First-principles data

PBEsol run on Cd3Zn2SeTe4 in F222, substitutional antimony on the tellurium site (next to 2 Cd and 2 Zn), 1-in-12 replacement finished: substitutional energy = 1.5 eV
HSE06+D3(BJ) run on LaAuSTe in R-3m, freestanding sheet, 2-layer stack (remark: doubtful) finished: computed lowest direct bandgap = 0.327 eV
r²SCAN+D4+SOC run on MgBrAt in C2/m finished: direction-averaged hole mass m_h (harmonic mean) = 0.553 m0
HSE12s run on Zr2Al3 in P4/m, (110) surface, 18.7 Å slab finished: work function Φ = 3.6 eV
r2SCAN run on CaV2O5 in Pmmn, substitutional cerium on the vanadium site, 1-in-8 replacement finished: total spin moment m_s of the cell = 1 Bohr magnetons, maximum spin magnetic moment on a single atom = 0.704 Bohr magnetons
HSE06 run on cadmium pyrophosphate (Cd2P2O7) in P-1, neutral oxygen monovacancy (site 5 of 7), calculated in a cell of 44 atoms finished: computed widest gap in the density of states around E_F = 3.812 eV, computed ε(lowest unoccupied) − ε(highest occupied) = 3.812 eV
r2SCAN run on MgLa3In12 in P4/mmm, neutral In vacancy (site 4 of 5), 32-atom cell, from the pure elements finished: ΔE_f = 1.4 eV
rev-vdW-DF2 run on TaVMoRu in P4mm finished: DOS within ~0.4 eV of E_F = 0.620 states/eV per atom
PBEsol run on CsRbAuP in Ama2 finished: direction-averaged hole mass m_h (harmonic mean) = 1.517 m0, polycrystalline shear modulus in the Voigt-Reuss-Hill approximation = 7.05 GPa, Hill Young's modulus E_H = 18.94 GPa, Hill-averaged Poisson ratio = 0.344, polycrystalline longitudinal sound velocity = 2.262 km s⁻¹, transverse wave speed c_T in a polycrystalline solid = 1.103 km s⁻¹
GAM run on SrPtZn in P4/nmm finished: DOS within ~0.2 eV of E_F = 0.415 states/eV per atom
HISS run on Rb2HOBr in P21/m finished: computed lowest direct bandgap = 5.642 eV
HSE06 run on SrPd2Bi2 in P-1, neutral palladium monovacancy (9-fold site), calculated in a cell of 30 atoms finished: DOS within ~0.4 eV of E_F = 0.413 states/eV per atom